DFT results

| crystal | space group | system | functional | remark | transverse Lorentz-force magnetoresistance Δρ/ρ (mean over three axes, B × MFP = 100 T nm) [%] | transverse Lorentz-force magnetoresistance Δρ/ρ (mean over three axes, B × MFP = 1000 T nm) [%] | three-axis-averaged longitudinal orbital magnetoresistance at Bλ = 100 T·nm [%] | three-axis-averaged longitudinal orbital magnetoresistance at Bλ = 1000 T·nm [%] |
|---|---|---|---|---|---|---|---|---|
| Li2RhIn | F-43m, #216 | at the r2SCAN equilibrium geometry | r²SCAN + SOC + Boltzmann transport with a constant mean free path | not checked against measurements | 0.54 | 21 | 0.17 | 5.0 |